According to r²SCAN+rVV10, the band of the symmetric N-C stretch of CH3 bonded to N (4 modes per cell) at the reacting site after the step Hf(NMe2)4 → Hf(NMe2)3* + NMe2* on pristine Ir(111) slab (in-plane cell area of 1.0 nm²) (remark: such values missed their lab check in r2SCAN+rVV10; the product may have lower forms) has a harmonic vibrational frequency (intensity-weighted average) of 959 1/cm and a harmonic band position after H → D exchange of 833 1/cm. At the transition-state theory on RPBE//r²SCAN+rVV10 level, the reaction O-TaCl2(OH)2* + H2O → O-TaCl(OH)3* + HCl (co-reactant's ligand exchange; following O-H* + TaCl5 → O-TaCl4* + HCl and then O-TaCl4* + H2O → O-TaCl3(OH)* + HCl and then O-TaCl3(OH)* + H2O → O-TaCl2(OH)2* + HCl; the grafted Ta is bonded to one O and one OH of the surface) on α-cristobalite SiO2(101) surface with 4.9 single silanol groups/nm² (in-plane supercell area of 1.63 nm²) (remark: r2SCAN+rVV10 missed its lab check on barriers; the products lie above the transition state; the saddle may be that of another motion) shows a common logarithm of the reaction rate in s⁻¹ per open site under 1 Torr of reactant gas at 100 °C of 0.9, a common logarithm of the reaction rate in s⁻¹ per open site under 1 Torr of reactant gas at 200 °C of 1.1, a common logarithm of the reaction rate in s⁻¹ per open site under 1 Torr of reactant gas at 300 °C of 1.3, a common logarithm of the reaction rate in s⁻¹ per open site under 1 Torr of reactant gas at 400 °C of 1.5, a log_10 k(100 °C) for barrier crossing by the adsorbed reactant (k in s⁻¹) of 8.4 and a log_10 k(200 °C) for barrier crossing by the adsorbed reactant (k in s⁻¹) of 9.4. According to PBEsol (partly with r²SCAN force constants) + T-matrix and Boltzmann transport, Fe at the Ga position (Fe_Ga) in beta-Ga2O3 (Ga octahedral site, q=+1, 2 unpaired spins, no phonon scattering by free carriers, average over directions) (remark: the same calculation in r2SCAN missed its lab check on dopants that give free carriers; the defect's scattering is probably a little low; leaves out scattering by the defect's spin or reorientation; the change in the bonds probably reaches beyond the atoms calculated; sensitive to a small gap between the defect's levels) has a phonon thermal conductivity at 300 K and a defect density of 1 × 10¹⁷ cm⁻³ of 17.0 W/mK, a lattice component of the thermal conductivity at 300 K with 1 × 10¹⁸ defects per cm³ of 17.0 W/mK, a lattice thermal conductivity (LTC) with 1 × 10^19 defects/cm^3 at T = 300 K of 16.9 W/mK, a κ_L at 300 K with 1 × 10²⁰ defects/cm³ of 16.1 W/mK and a lattice thermal conductivity at 300 K for a defect concentration of 1 × 10²¹ cm⁻³ of 12.1 W/mK. At the r²SCAN ΔSCF level, a Mg–S defect pair (Mg_Si–S_C) in 4H-SiC (4H polytype, charge 0, on the Si site with 4 C at 1.88 to 1.89 Å and the C site with 4 Si at 1.89 Å, atom: Mg with 4 C at 2.03 to 2.60 Å and 1 S at 2.34 Å, part of the defect) (remark: such values missed their lab check, which had only other elements; the frozen core may make Mg's shifts 10 to 20% too large) shows a Mg 2p core-level binding energy shift relative to substitutional Mg on the Si site in charge state -2 of 1.17 eV, a Mg 2p BE shift due to initial-state effects, relative to the Mg-on-Si defect at q = -2 of 1.18 eV and a final-state contribution to the Mg 2p core-level shift relative to Mg on the Si site in charge state -2 of -0.01 eV.